First-principles data

Mo on C's site in 4H-SiC [P63mc] (4H polytype, hexagonal (h) C site, neutral, Mo relaxed off the site, like an interstitial beside a vacancy) was studied in PBEsol (remark: from a small supercell, whose images affect the defect strongly), where its Mo–Si distance (4th nearest Si among the neighbors of Mo and of its original site) equals 2.71 Å and its Mo–Si bond-stretching force constant (4th closest Si atom among the neighbours of Mo and of its original site) equals 0.3 eV/Å².